Calculated properties

| formula | symmetry | system | theory | remark | result |
|---|---|---|---|---|---|
| amorphous WO3 with an OH density of 4.1 nm⁻², as a model of native W oxide | - | reaction C3H9Si* + H2 → C3H10Si + H* at a full inhibitor layer of (dimethylamino)trimethylsilane (bound by SiMe3(NMe2) + H* → SiC3H9* + C2H7N; 2.7 per nm²), 1.46 nm² surface unit cell | HSE06-D3(BJ)//r²SCAN+rVV10 | r2SCAN+rVV10 missed its lab check on layers' densities and losses; one patch of a glass that a learned potential made | reaction energy (from the separated reactants to the adsorbed products) 1.09 eV; reaction energy (from the separated reactants to the separated products) 1.56 eV; desorption energy of the gaseous product 0.47 eV |
| amorphous HfOF2 model | - | top Hf atom (originally bonded to 6 F) carrying 1 Cl (the surface has 1 F fewer), surface unit cell of 1.39 nm² | r²SCAN+rVV10 | one site of one small amorphous model | Bader charge of the Hf atom 2.82 e; outward displacement of the Hf atom 0.04 Å; length of the Hf atom's shortest bond to the surface 2.01 Å; number of the Hf atom's remaining bonds to the surface 5 |
| GeSi3 | P-4m2, no. 115 | molybdenum incorporated on the germanium sublattice, ordered alloy | r²SCAN | the spin is unsure | unpaired electrons (charge 0) 2; unpaired electrons (charge -1) 1; local moment on the Mo atom (charge 0, in its PAW sphere) 1.64 μB; local moment on the Mo atom (charge -1, in its PAW sphere) 0.90 μB |
| H-terminated Si(111) with one H per top-layer Si atom | - | etch step (*Si)3SiH + HBr(g) → (*Si)2SiHBr + *SiH (HBr breaking the Si-Si back bond), surface unit cell of 1.15 nm² | ωB97M-V//r²SCAN+rVV10 | r2SCAN+rVV10 missed its lab check on barriers | activation barrier (from the adsorbed state) 1.74 eV; transition-state energy (relative to the separated reactants) 1.61 eV; reverse barrier 1.73 eV; overall barrier (largest rise from any state to a later one) 1.74 eV |
| gaseous [Al(NEt2)3]2 | - | - | PBE0-D3(BJ) | - | shortest Al-N distance (centre to ligand) 1.812 Å; longest Al-N distance (centre to ligand) 1.984 Å; intrinsic atomic orbital charge on the central Al 1.12 e; Bader charge on the central Al 2.46 e; distance between the two central atoms 2.799 Å |
| amorphous SiO2 with 4.1 OH per 100 Å² of surface | - | reaction O-H* + APTES → O-Si(OEt)2(C3H8N)* + EtOH (APTES = (3-aminopropyl)triethoxysilane), 1.45 nm² surface unit cell | r²SCAN+rVV10 | not checked against measurements; one patch of a glass that a learned potential made; the slab has a lower form | reaction energy (from the separated reactants to the adsorbed products) -1.28 eV; reaction energy (from the separated reactants to the separated products) -1.00 eV; reaction energy (from the separated reactants to the separated products, with the surface annealed) -1.13 eV; desorption energy of the gaseous product 0.29 eV |
| step MoO(OH)* + H* → MoO* + H2O* on the Si-terminated (112) facet of the tetragonal phase of MoSi2 | - | - | harmonic transition-state theory on RPBE//rev-vdW-DF2 | the saddle is only one stage's, and another may be higher; DFT didn't follow the whole path | log10 of the forward rate constant in s⁻¹ (200 °C, per site at unit coverages) -4.4; log10 of the forward rate constant in s⁻¹ (300 °C, per site at unit coverages) -1.4; log10 of the forward rate constant in s⁻¹ (400 °C, per site at unit coverages) 0.7; log10 of the backward rate constant in s⁻¹ (300 °C, per site at unit coverages) 8.3 |
| bare Ru(0001) | - | reaction Mo(cht)(CO)3 → C10H7MoO3* + H* (by C-H scission; Mo(cht)(CO)3 = tricarbonyl(cycloheptatriene)molybdenum), 1.01 nm² cell | rev-vdW-DF2//r²SCAN+rVV10 | r2SCAN+rVV10 missed its lab check on barriers; the adsorbed molecule has a nearly broken bond | activation barrier (from the adsorbed state) 0.93 eV |